Computed values

Calculations on a C atom (bonded to 3 Si at 1.80 to 1.85 Å; 1.6 Å from the defect's centre; 0.9 Å into the 4H-SiC from the interface at the C face (000-1) of 4H-SiC) at interstitial H (charge -1; 0.5 Å into the amorphous SiO2 from the interface at the C face (000-1) of 4H-SiC) in a stack of 4H-SiC with a nitrided SiO2 dielectric on its polar faces with HSE (remark: one small model of the interface; its carriers may lie in a trap of the stack's own; the H stays a proton, with its electrons on the stack's own atoms) yield an IAO partial charge on C in the ground state of -1.20 e.